Simulation summary

We ran r2SCAN on SnBi₂S₅ (No. 11) and found that its formation enthalpy is -0.4 eV per atom. When RuCr₂Sb₆ (No. 31) is calculated with r²SCAN+rVV10, the formation enthalpy is -0.2 eV per atom. We ran r²SCAN+U on FeO (No. 131) and found that its formation enthalpy is -1.4 eV per atom. Experimentally, FeO (wustite, NaCl type, Fm-3m) has a formation enthalpy of -266.5 kJ/mol, or -1.381 eV/atom (298 K). We ran r²SCAN+U on TaTiO₄ (No. 2) and found that its formation enthalpy is -3.2 eV per atom. We ran r2SCAN on Al₃Si (No. 51) and found that its formation enthalpy is 0.1 eV per atom. We ran r²SCAN+U on NiTl₂GeO₅ (No. 2) and found that its formation enthalpy is -1.2 eV per atom. We ran r2SCAN on WSc₃N₅ (No. 2) and found that its formation enthalpy is -1.6 eV per atom. We ran rev-vdW-DF2 on PoTeSe (No. 164) and found that its formation enthalpy is -0.1 eV per atom. We ran r²SCAN+rVV10 on YScTe3 (P63/mmc) and found that its formation enthalpy is -1.4 eV per atom. We ran r2SCAN on Y₇B (No. 166) and found that its formation enthalpy is 0.0 eV per atom. We ran r²SCAN+rVV10 on VCrTe₄ (No. 14) and found that its formation enthalpy is -0.4 eV per atom. We ran r2SCAN on AgRu₃Fe₃ (No. 156) and found that its formation enthalpy is 0.2 eV per atom. We ran r2SCAN on HfTe (No. 109) and found that its formation enthalpy is -0.7 eV per atom. We ran r2SCAN on CuAuGe (P63/mmc) and found that its formation enthalpy is 0.2 eV per atom. When PtIr₂RuW (No. 12) is calculated with r2SCAN, the formation enthalpy is -0.3 eV per atom. We ran r²SCAN+U on paramontroseite VO2 (Pnma) and found that its formation enthalpy is -2.4 eV per atom. Measurements on V2O4 (P21/c) find a formation enthalpy of -342 kcal/mol, or -2.47 eV/atom (298 K). We ran r²SCAN+rVV10 on CoKAs (No. 129) and found that its formation enthalpy is -0.3 eV per atom. When AlTi2N3 (P-3m1) is calculated with r2SCAN, the formation enthalpy is -1.5 eV per atom. When Ta₂N₃ (No. 8) (spin-unpolarized) is calculated with r2SCAN, the formation enthalpy is -1.2 eV per atom. When Mg₃LaN₃ (No. 7) is calculated with r2SCAN, the formation enthalpy is -1.0 eV per atom. When La₃BaAs₃S (No. 156) is calculated with r2SCAN, the formation enthalpy is -2.0 eV per atom. We ran r2SCAN on BeSrGe (No. 194) and found that its formation enthalpy is -0.5 eV per atom. When Sc3S4 (C2/m) is calculated with r2SCAN, the formation enthalpy is -2.2 eV per atom. When GaFeN₂ (No. 122) is calculated with r2SCAN, the formation enthalpy is -0.3 eV per atom. We ran r²SCAN+rVV10 on ZrO₇N₂ (No. 14) and found that its formation enthalpy is -1.2 eV per atom. When Hf3TiN5 (C2/m) is calculated with r2SCAN, the formation enthalpy is -1.8 eV per atom. When Ni₁₀Si₃O₁₆ (No. 166) is calculated with r²SCAN+U, the formation enthalpy is -1.8 eV per atom. When MoCrBaTe₄ (No. 2) is calculated with r2SCAN, the formation enthalpy is -0.8 eV per atom. We ran r2SCAN on W₂CuO₆ (No. 1) and found that its formation enthalpy is -2.0 eV per atom. When BiInNbTe5 (P1) is calculated with r²SCAN+rVV10, the formation enthalpy is -0.4 eV per atom. When Sc₅C₂ (No. 166) is calculated with r2SCAN, the formation enthalpy is -0.4 eV per atom. We ran r²SCAN+rVV10 on HfCu₂S₃ (No. 62) (spin-unpolarized) and found that its formation enthalpy is -1.0 eV per atom.